Computed values

germanium (100)-(2×1) surface with one OH group and one hydrogen atom per dimer and the groups lined up on one side of the row, band of the N-C stretch of CH3 bonded to N (mixed with the N-C stretch of CH2 bonded to C and N; the higher in wavenumber of 2 such; 3 modes per cell) at the reacting site after the step O-H* + Hf(NEtMe)4 → O-Hf(NEtMe)3* + HNEtMe, cell area 1.3 nm² by GGA-PBEsol (remark: the product may have lower forms) → average interatomic distance in the bonds that stretch 1.450 Å
amorphous InGaZnO4 with 6.9 OH per nm², band of the Al-O stretch of O bonded to Al, Ga and In (mixed with the Ga-O stretch of O bonded to Al, Ga and In; the higher in wavenumber of 2 such; one mode per cell) at the reacting site after the step O-H* + O-AlMe2* → (O)2AlMe* + CH4 (earlier: AlMe3 monomer binds at O-H and loses Me as CH4), 1.2 nm² cell by GGA-PBEsol (remark: one small patch, and a learned potential made the glass; another conformer than in r2SCAN+rVV10; the product may have lower forms) → average interatomic distance in the bonds that stretch 1.813 Å
alpha-cristobalite SiO$_{2}$ (101) surface carrying 4.9 × 10¹⁴ single silanols/cm², band of the Si-O stretch of OH bonded to Hf and Si (mixed with the bend of OH bonded to Si; motion of the slab's own bonds; 2 modes per cell) at the reacting site after the step O-HfCl3* + H2 → O-HfHCl2* + HCl (earlier: HfCl4 binds at O-H and loses Cl as HCl), cell area 1.6 nm² by rev-vdW-DF2 (remark: the product may have lower forms) → average interatomic distance in the bonds that stretch 1.688 Å
Ir(111) (clean), band of the Ir-C stretch of CH2 bonded to C and Ir (one mode per cell) at the reacting site before the step Et* + H* → C2H6 (earlier: C2H6 dissociates at a bond to H), cell area 1.0 nm² by rev-vdW-DF2 → average interatomic distance in the bonds that stretch 2.142 Å
hydroxylated α-Al$_{2}$O$_{3}$(0001) with a bridging OH density of 15.3 nm⁻², band of the symmetric C-H stretch of CH3 bonded to C (one mode per cell) at the reacting site after the step O-SiMe3* + ZnEt2 → O-ZnEt* + SiMe3Et (earlier: SiMe3(NMe2) binds at O-H and loses NMe2 as HNMe2), cell area 1.4 nm² by rev-vdW-DF2 (remark: the product may have lower forms) → average interatomic distance in the bonds that stretch 1.105 Å
Mo(110) with O occupying threefold hollows at half-monolayer coverage, (2×1), band of the N-N stretch of NH2 bonded to Mo and N (mixed with the wag of NH2 bonded to Mo and N; one mode per cell) at the reacting site after the step N2H4 → NHNH2* + H* (N2H4 dissociates at a bond to H), cell area 1.1 nm² by GGA-PBEsol (remark: the product may have lower forms) → average interatomic distance in the bonds that stretch 1.419 Å
hydroxylated m-ZrO$_{2}$(001) with 7.5 bridging OH/nm², band of the Mo-O stretch of O bonded to Mo and Zr (one mode per cell) at the reacting site after the step O-H* + MoO2Cl2 → O-MoO2Cl* + HCl, cell area 1.1 nm² by rev-vdW-DF2 (remark: the product may have lower forms) → average interatomic distance in the bonds that stretch 1.759 Å
(110)-oriented silicon with hydrogen surface termination outside the reaction site, band of the Si-H stretch of SiH bonded to three Si (one mode per cell) beside the reacting site before the step SiH2Cl2(g) → SiHCl2* + H* (at two bonded surface atoms (bare Ge and bare Ge)), cell area 1.3 nm² by rev-vdW-DF2 → average interatomic distance in the bonds that stretch 1.509 Å
Ru(0001) (clean), band of the symmetric Ru-C stretch of CH3 bonded to three Ru (3 modes per cell) at the reacting site after the step AlMe2* → AlMe* + Me* (earlier: AlMe3 monomer dissociates at its bond to Me), cell area 1.0 nm² by r2SCAN+rVV10 (remark: one Me had left the Al atom beforehand, which the equation doesn't show; the product may have lower forms) → average interatomic distance in the bonds that stretch 2.293 Å, bond-parallel Cartesian force constant k$_{∥}$ between the two bonded atoms 2.2 eV/Å²
β-Si$_{3}$N$_{4}$(0001) (NH$_{2}$: 6.0 nm⁻², NH: 6.0 nm⁻²), band of the symmetric N-H stretch of NH2 bonded to Hf (2 modes per cell) at the reacting site after the step N-Hf(NH2)(NEtMe)2* + NH3 → N-Hf(NH2)2(NEtMe)* + HNEtMe (earlier: Hf(NEtMe)4 binds at N-H and loses NEtMe as HNEtMe, then NH3 replaces the grafted group's NEtMe with NH2, releasing HNEtMe), cell area 1.5 nm² by rev-vdW-DF2 (remark: the product may have lower forms) → average interatomic distance in the bonds that stretch 1.022 Å
bare Rh(111), band of the symmetric Rh-F stretch of F bonded to three Rh (one mode per cell) at the reacting site before the step F* + BF2* → BF3 (earlier: BF3 dissociates at its bond to F), 1.0 nm² cell by GGA-PBEsol → average interatomic distance in the bonds that stretch 2.208 Å
Co(0001) (clean), band of the symmetric Co-Cl stretch of Cl bonded to three Co (mixed with the motion of the slab's own bonds; one mode per cell) at the reacting site after the step MoOCl4 → MoOCl3* + Cl*, cell area 0.8 nm² by r2SCAN+rVV10 (remark: the product may have lower forms) → average interatomic distance in the bonds that stretch 2.322 Å, bond-parallel Cartesian force constant k$_{∥}$ between the two bonded atoms 3.8 eV/Å², share of the assigned vibration in the band 64 %
hydroxylated m-HfO$_{2}$($\bar{1}$11) surface (OH coverage: 2.3 nm⁻² terminal, 2.3 nm⁻² bridging), band of the Hf-O stretch of OH bonded to two Hf (mixed with the bend of OH bonded to two Hf; antisymmetric Hf-O stretch of O bonded to four Hf; the higher in wavenumber of 2 such; one mode per cell) at the reacting site after the step O-HfCl3* + H2O → O-HfCl2(OH)* + HCl (earlier: HfCl4 binds at O-H and loses Cl as HCl), cell area 1.3 nm² by r2SCAN+rVV10 (remark: the product may have lower forms) → average interatomic distance in the bonds that stretch 2.060 Å, bond-parallel Cartesian force constant k$_{∥}$ between the two bonded atoms 10.9 eV/Å², share of the assigned vibration in the band 44 %
sphalerite-type ZnS(110) with a 2:1 mix of molecular and dissociated (SH + H) H$_{2}$S, totaling one molecule per surface Zn, band of the S-H stretch of hydrogen-bonded SH2 bonded to Zn (the lower in wavenumber of 2 such; one mode per cell) at the reacting site after the step S-H* + MoO2Cl2 → S-MoO2Cl* + HCl, cell area 1.2 nm² by r2SCAN+rVV10 (remark: the product may have lower forms) → average interatomic distance in the bonds that stretch 1.375 Å, bond-parallel Cartesian force constant k$_{∥}$ between the two bonded atoms 19.1 eV/Å², H···S hydrogen bond distance 2.32 Å